Simulation summary

crystal  space group  theory  result
C5H10N7NaO2  #2  r²SCAN+rVV10  stiffness matrix element C44 17.3 GPa; stiffness matrix element C55 9.0 GPa; stiffness matrix element C66 6.3 GPa; stiffness matrix element C14 -5.3 GPa; stiffness matrix element C15 -3.2 GPa; stiffness matrix element C16 -1.7 GPa
Al13V  #12  DFT-r2SCAN  stiffness matrix element C11 207 GPa; stiffness matrix element C12 55.1 GPa; stiffness matrix element C13 67.9 GPa; stiffness matrix element C22 124 GPa; stiffness matrix element C23 85.9 GPa; stiffness matrix element C33 122 GPa
InAu2La2  #127  DFT-r2SCAN  stiffness matrix element C11 94.6 GPa; stiffness matrix element C12 56.9 GPa; stiffness matrix element C13 63.5 GPa; stiffness matrix element C33 96.3 GPa; stiffness matrix element C44 32.7 GPa; stiffness matrix element C66 31.1 GPa
Ti3Hf  #63  DFT-r2SCAN  stiffness matrix element C11 187 GPa; stiffness matrix element C12 81.8 GPa; stiffness matrix element C13 73.8 GPa; stiffness matrix element C22 185 GPa; stiffness matrix element C23 71.9 GPa; stiffness matrix element C33 195 GPa
Mo2W3Nb3  #71  DFT-r2SCAN  stiffness matrix element C11 382 GPa; stiffness matrix element C12 218 GPa; stiffness matrix element C13 162 GPa; stiffness matrix element C22 378 GPa; stiffness matrix element C23 163 GPa; stiffness matrix element C33 434 GPa
LaSb3O9  #63  DFT-r2SCAN  stiffness matrix element C11 312 GPa; stiffness matrix element C12 65.5 GPa; stiffness matrix element C13 59.6 GPa; stiffness matrix element C22 270 GPa; stiffness matrix element C23 101 GPa; stiffness matrix element C33 318 GPa
Ca3Mg2Ga  Cmmm  DFT-r2SCAN  stiffness matrix element C44 29.3 GPa; stiffness matrix element C55 35.1 GPa; stiffness matrix element C66 9.6 GPa
SnF3  #15  DFT-r2SCAN  stiffness matrix element C44 23.7 GPa; stiffness matrix element C55 33.5 GPa; stiffness matrix element C66 15.2 GPa; stiffness matrix element C15 -6.4 GPa; stiffness matrix element C25 14.7 GPa; stiffness matrix element C35 11.5 GPa
Ir3RuHf4  #139  DFT-r2SCAN  stiffness matrix element C11 276 GPa; stiffness matrix element C12 138 GPa; stiffness matrix element C13 163 GPa; stiffness matrix element C33 292 GPa; stiffness matrix element C44 68.4 GPa; stiffness matrix element C66 66.2 GPa
AgSbTe  #12  r²SCAN+rVV10  stiffness matrix element C44 23.6 GPa; stiffness matrix element C55 28.2 GPa; stiffness matrix element C66 10.4 GPa; stiffness matrix element C15 11.3 GPa; stiffness matrix element C25 -14.0 GPa; stiffness matrix element C35 7.3 GPa
Al2NbZr  #62  DFT-r2SCAN  stiffness matrix element C44 103 GPa; stiffness matrix element C55 76.4 GPa; stiffness matrix element C66 98.1 GPa
MoCr3N  Pm-3m  DFT-r2SCAN  stiffness matrix element C11 349 GPa; stiffness matrix element C12 90.3 GPa; stiffness matrix element C44 116 GPa